Calculated properties

| crystal | space group | theory | result |
|---|---|---|---|
| Sr3Cu2IrO9 | P-3m1 | r2SCAN meta-GGA | principal component of the electric field gradient at the copper site -1.55 ×10²¹ V/m²; Cu quadrupolar asymmetry parameter η_Q 0.00; magnitude of C_Q(Cu) 8.25 MHz; frequency of the uppermost Cu NQR line 4.12 MHz |
| Mg7Rh3 | C2/m | r2SCAN meta-GGA | (ρλ)_max (worst transport axis) 17.6 ×10⁻¹⁶ Ω m² |